First-principles data

α-cristobalite SiO2(101) surface with 4.9 NH2 groups per nm², etch step (*O)3SiF + HF(g) → (*O)2SiF2 + *OH (HF breaking the Si-O back bond, with a neighbouring group of the surface as the proton's relay), 1.63 nm² surface cell by RPBE//r2SCAN+rVV10 (remark: r2SCAN+rVV10 missed its lab check on barriers; the surface is metastable, as it has a lower form) -> barrier height ΔE‡ above the adsorbed pre-reaction complex 1.39 eV, TS energy relative to isolated reactants 0.96 eV, energy barrier for the reverse reaction 0.96 eV
dimerized Si(100)-(2×1) with one terminal Si-H bond per dimer atom, etch step (*Si)2(*SiH)SiF + HF(g) + H2O(g) → (*Si)2SiF2 + *SiH2 + H2O(g) (HF breaking the Si-Si dimer bond, with H2O as the proton's relay; doped with P; P in place of a subsurface Si, two bonds from the site), 1.18 nm² surface cell by RPBE//r2SCAN+rVV10 (remark: r2SCAN+rVV10 missed its lab check on barriers; a higher saddle may lie on the way; a state is metallic, and so sensitive to the k-mesh; for very heavy doping, and the dopant's effect is uncertain by about 0.1 eV; the saddle covers only part of the step) -> barrier height ΔE‡ above the adsorbed pre-reaction complex 1.45 eV
dimerized Ge(100)-(2×1) with one terminal Ge-H bond per dimer atom, etch step (*Ge)2(*GeH)Ge(OH) + H2O(g) → (*Ge)(*GeH)Ge(OH)2 + *GeH (H2O breaking the Ge-Ge back bond), 1.28 nm² surface cell by RPBE//r2SCAN+rVV10 (remark: r2SCAN+rVV10 missed its lab check on barriers) -> barrier height ΔE‡ above the adsorbed pre-reaction complex 1.71 eV, TS energy relative to isolated reactants 1.63 eV, energy barrier for the reverse reaction 0.74 eV
hydroxylated α-Al2O3(0001) surface with 15.3 nm⁻² of bridging OH, reaction O-H* + AlH3(NMe3) → O-AlH2(NMe3)* + H2 (first ligand exchange), 1.37 nm² supercell by RPBE//r2SCAN+rVV10 (remark: r2SCAN+rVV10 missed its lab check on barriers; a higher saddle may lie on the way) -> intrinsic activation energy (adsorbed state to transition state) 0.72 eV, TS energy relative to isolated reactants 0.50 eV, reverse activation energy relative to the adsorbed products 0.92 eV
β-Si3N4(0001) (OH: 6.0 nm⁻², NH: 6.0 nm⁻²), etch step (*N)2(*NH)SiF + HF(g) → (*N)(*NH)SiF2 + *NH (HF breaking the Si-N back bond (to *N), with a neighbouring group of the surface as the proton's relay), 1.50 nm² surface cell by HSE06-D3(BJ)//r2SCAN+rVV10 with a CCSD(T) cluster correction (remark: r2SCAN+rVV10 missed its lab check on barriers; a higher saddle may lie on the way; a lower path may exist; the surface is metastable, as it has a lower form) -> barrier height ΔE‡ above the adsorbed pre-reaction complex 2.29 eV, TS energy relative to isolated reactants 1.78 eV, energy barrier for the reverse reaction 1.51 eV
otherwise H-covered Si(001)-2×1, with its top layer of Ge, reaction Ga(C2H5)2* → GaH(C2H5)* + C2H4(g) (β-hydride elimination; the group's β H atom goes to the Ga atom that bore the alkyl) at the two atoms of one dimer (Ge-Ga(C2H5)2 and Ge-H), 2.36 nm² supercell by RPBE//r2SCAN+rVV10 (remark: not checked against measurements) -> activation energy 1.36 eV, reverse activation energy relative to the adsorbed products 0.41 eV, overall barrier Eb (biggest climb from any state to a downstream state, up to and including desorption) 1.36 eV